Computed values

hybrid DFT (HSE06) run on Al1 Ga1 Sb2 (P-4m2), substitutional B on the Sb site, ordered alloy finished: B–Ga nearest-neighbour bond length for charge -2 = 2.12 angstrom, off-centre displacement of the B atom at charge -2 = 0.03 angstrom